According to ωB97M-V//r2SCAN+rVV10 with a CCSD(T) cluster correction, the etch step (*NH)3SiF + CH3F(g) → (*NH)2SiF2 + *NH(CH3) (CH3F breaking the Si-N back bond; NH in place of three of the site's O neighbours) on hydroxylated α-cristobalite SiO<sub>2</sub>(101) with 4.9 single silanols per nm² (1.63 nm² slab cell) (remark: not checked against measurements) has a reactant adsorption energy before reaction (negative means binding) of -0.38 eV and a reaction energy from the separated reactants to the product of -0.58 eV.

At the HSE06-D3(BJ)//r2SCAN+rVV10 level, the reaction Si-H* + Sn(NMe2)4 → Si-Sn(NMe2)3* + HNMe2 (ligand exchange on a hydrogen-ended surface) on H-passivated Si(100)-(2×1), each dimer atom bonded to one H (in-plane supercell area 1.18 nm²) (remark: not checked against measurements) shows a reactant adsorption energy (negative if bound) of -0.80 eV, an overall reaction energy, from separated reactants to separated products of -1.15 eV, a reaction energy at the most stable site found, from separated reactants to separated products of -1.42 eV, an energy of reaction from isolated reactants to adsorbed products, before any product desorbs of -1.52 eV and an energy needed to release the adsorbed product into the gas phase of 0.37 eV.

According to r2SCAN+rVV10, the reaction Al(CH3)3(g) → Al(CH3)2* + CH3* (dissociative adsorption; Al(CH3)2 goes to the As atom and CH3 to the Al atom) at two bonded surface atoms (bare Al and bare As) on clean (110) surface of AlAs (in-plane supercell area 1.36 nm²) (remark: not checked against measurements) has a reactant adsorption energy (negative if bound) of -1.68 eV and a reaction energy relative to the separated reactants of -1.58 eV.

According to RPBE//r2SCAN+rVV10, the reaction MoCl5 → MoCl4* + Cl* (dissociative adsorption) on pristine Nb(110) surface (in-plane supercell area 1.23 nm²) (remark: not checked against measurements) has a reactant adsorption energy (negative if bound) of -5.81 eV and an energy of reaction from isolated reactants to product, at the best site identified of -6.69 eV.

According to rev-vdW-DF2//r2SCAN+rVV10, the reaction Si2H6(g) → Si2H5* + H* (dissociative adsorption) at the two atoms of one dimer (bare Si and bare Si) on clean Ge(001)-2x1, Si top layer (in-plane supercell area 2.56 nm²) (remark: not checked against measurements) has a reactant adsorption energy (negative if bound) of -0.54 eV and a reaction energy relative to the separated reactants of -2.18 eV.

At the r2SCAN+rVV10 level, the ligand transfer O* + SO2Cl2 → O-SO2Cl* + Cl*, which hands Cl to a top Hf atom (originally bonded to 6 O) on bare (-111) surface of monoclinic HfO<sub>2</sub> (1.31 nm² slab cell) (remark: not checked against measurements) shows a reactant adsorption energy before reaction (negative means binding) of -1.01 eV.

According to r2SCAN+rVV10, the reaction N2(g) → N2* (addition to dangling bonds; one N atom bonds to each site) at two top atoms that surface each other across a trough (bare Si and bare C) on 4H-SiC(11-20), otherwise H-terminated (in-plane supercell area 1.07 nm²) (remark: not checked against measurements; one of the step's bonds has already formed) has a reactant adsorption energy (negative if bound) of -0.60 eV.

At the RPBE//r2SCAN+rVV10 level, the reaction NH3(g) + CH3* → NH2* + CH4(g) (exchange with a surface group; the molecule's H atom bonds to the surface group's C atom, and the rest of the molecule stays on the surface) at a surface Ga atom on otherwise H-terminated GaN(0001) with one Mg atom substituted at the nearest equivalent top-layer site not bonded to the reaction site (three out of four top-layer atoms carry H, as does an Ga next to the site, 1.05 nm² simulation cell) (remark: not checked against measurements; other bonds change too; the surface rearranged as it relaxed) shows a reactant adsorption energy (negative if bound) of 0.27 eV, an overall reaction energy, from separated reactants to separated products of -0.59 eV, an energy of reaction from isolated reactants to adsorbed products, before any product desorbs of -0.20 eV and an energy needed to release the adsorbed product into the gas phase of -0.39 eV.

At the HSE06-D3(BJ)//r2SCAN+rVV10 level, the reaction AsH3(g) → AsH2* + H* (dissociative adsorption) at the two atoms of one dimer (bare Si and bare Si) on clean (2×1)-reconstructed Si<sub>0.25</sub>Ge<sub>0.75</sub>(001) (in-plane supercell area 2.51 nm²) (remark: not checked against measurements; one random arrangement of the alloy) shows a reactant adsorption energy (negative if bound) of -1.17 eV and a reaction energy relative to the separated reactants of -2.52 eV.

At the ωB97M-V//r2SCAN+rVV10 level, the reaction AlCl3(g) + NH2* → NH(AlCl2)* + HCl(g) (exchange with a surface group; the two bonds swap partners) at a surface Ga atom on H-terminated GaN(0001) apart from the reaction site (three out of four top-layer atoms carry H, as does an Ga next to the site, 1.05 nm² simulation cell) (remark: not checked against measurements; the surface rearranged as it relaxed) shows a reactant adsorption energy (negative if bound) of -2.78 eV, an overall reaction energy, from separated reactants to separated products of -0.51 eV, an energy of reaction from isolated reactants to adsorbed products, before any product desorbs of -0.75 eV and an energy needed to release the adsorbed product into the gas phase of 0.25 eV.

At the r2SCAN+rVV10 level, the etch step *NH + HCl(g) → Cl (held as an anion, near the surface but with no covalent bond to it) + *NH-H (HCl splitting its H-Cl bond) on TiN(111), with a full layer of NH in the places of the next N (0.93 nm² cell) (remark: not checked against measurements) shows a reactant adsorption energy before reaction (negative means binding) of -0.38 eV and a reaction energy from the separated reactants to the product of -0.75 eV.

At the ωB97M-V//r2SCAN+rVV10 level, the reaction P(SiH3)3(g) + Cl* → P(SiH3)2* + SiH3Cl(g) (exchange with a surface group; the two bonds swap partners) at a surface Ge atom on Ge(110):Cl (in-plane supercell area 1.36 nm²) (remark: not checked against measurements; includes the strain of a crowded layer) shows a reactant adsorption energy (negative if bound) of -0.45 eV, an overall reaction energy, from separated reactants to separated products of -0.16 eV and an energy of reaction from isolated reactants to adsorbed products, before any product desorbs of 1.59 eV.

At the RPBE//r2SCAN+rVV10 level, the reaction N-W(NtBu)2(NMe2)* + NH3 → N-W(NtBu)2(NH2)* + HNMe2 (co-reactant's ligand exchange; following N-H* + W(NtBu)2(NMe2)2 → N-W(NtBu)2(NMe2)* + HNMe2; the grafted W is bonded to one NH of the surface) on β-Si<sub>3</sub>N<sub>4</sub>(0001) with 6.0 surface NH<sub>2</sub> and 6.0 surface NH species per square nanometre (in-plane supercell area 1.50 nm²) (remark: not checked against measurements) shows a reactant adsorption energy (negative if bound) of 0.42 eV, an overall reaction energy, from separated reactants to separated products of -0.06 eV, a reaction energy at the most stable site found, from separated reactants to separated products of -0.12 eV, an energy of reaction from isolated reactants to adsorbed products, before any product desorbs of 0.75 eV and an energy needed to release the adsorbed product into the gas phase of -0.82 eV.

According to RPBE//r2SCAN+rVV10, the ligand transfer F* + Si(CH3)4 → CH3* + SiF(CH3)3, which hands CH3 to a top Hf atom (originally bonded to 6 F) on amorphous form of HfF<sub>4</sub> (1.39 nm² slab cell) (remark: not checked against measurements; one site of one small amorphous model) has a reactant adsorption energy before reaction (negative means binding) of 0.34 eV, a net reaction energy including product desorption, relative to the separated reactants of 0.82 eV, an energy of reaction from the isolated reactants to the adsorbed products, without desorption of 0.95 eV and an energy of the desorbed gaseous product relative to its adsorbed state of -0.13 eV.

At the rev-vdW-DF2//r2SCAN+rVV10 level, the reaction WCl5 → WCl4* + Cl* (dissociative adsorption) on pristine Rh(111) surface (in-plane supercell area 0.99 nm²) (remark: not checked against measurements; its electronic state is in doubt; r2SCAN+rVV10's magnetism here may be an artefact) shows a reactant adsorption energy (negative if bound) of -3.93 eV, a reaction energy relative to the separated reactants of -4.22 eV and an energy of reaction from isolated reactants to product, at the best site identified of -4.41 eV.

At the r2SCAN+rVV10 level, the etch step HCl(g) → Cl (on 1 Ti) + H (on 1 Si and 1 Ti) (HCl breaking its H-Cl bond) on bare C54-TiSi2(001) (1.57 nm² slab cell) (remark: not checked against measurements; the surface is metastable, as it has a lower form) shows a reactant adsorption energy before reaction (negative means binding) of -0.54 eV and a reaction energy from the separated reactants to the product of -2.04 eV.